DFT results

According to DFT-r2SCAN, the Sr₃PbO(11-21) surface [P6₃/mmc] (remark: may be polar) has a surface energy σ of 0.79 J/m^2.
According to r2SCAN+rVV10, the (001) surface of Bi4Se3S3 [Pmc21] has a surface energy σ of 0.29 J/m^2.
According to r2SCAN+rVV10, the (31-1) surface of TiWO4 [C2/m] has a surface energy σ of 1.65 J/m^2.
According to r2SCAN+rVV10, the Ba₈CuZnGa₂N₈(1 1 -2) surface [C2/m] has a surface energy σ of 0.67 J/m^2.